- AgHg$_{4}$O$_{4}$I (Cc): r2SCAN+rVV10 ρ 9.29 g/cm3, E$_{coh}$ per atom 2.25 eV atom⁻¹